Simulation summary

| Crystal | System | Theory | Remark | Quadrupole coupling C_Q of ⁷¹Ga [MHz] |
|---|---|---|---|---|
| low-density amorphous InGaZnO₄ (5.24 g/cm³) | Ga atom (bonded to 4 O; 2.88 Å from the defect) at interstitial H (charge -1; as a hydroxyl; nearest metals Zn at 2.4 Å, Ga at 2.6 Å, In at 2.6 Å, In at 2.7 Å and Ga at 2.9 Å) | HSE06 on r²SCAN geometries | such values missed their lab check; a learned potential made the glass; metals trap two of the electrons, and in HSE06 such forms are almost never as stable as charge +1; the sign means little, as η is near 1 | 12.9 |